When the aqueous cleavage of the Si-O bond of SiF3-OPO(OH)2 (a cluster model of phosphosilicate glass) by HF with H3O⁺ (3 further explicit waters, etchant at 1 mol/L, its parts already together, associative path) is calculated with ωB97M-V/SMD//B3LYP-D4 (remark: this method missed its lab check), the electronic energy of the reactant complex relative to the separated reactants is -62.5 kJ/mol, the electronic energy of the first transition state relative to the separated reactants (Si-F forms and H transfer) is -52.7 kJ/mol, the electronic energy of the first intermediate relative to the separated reactants (adduct) is -103.8 kJ/mol, the electronic energy of the second transition state relative to the separated reactants (Si-O forms) is -98.8 kJ/mol, the electronic energy of the second intermediate relative to the separated reactants (adduct) is -124.3 kJ/mol and the electronic energy of the third transition state relative to the separated reactants (Si-O breaks) is -89.9 kJ/mol.